Compound, Symmetry, Functional, Elastic tensor component C44 [GPa], Poisson's ratio ν_H in the Hill approximation
Ni7Ag2, P-62m, MACE-MPA-0 (machine-learned potential), 15.31, 0.440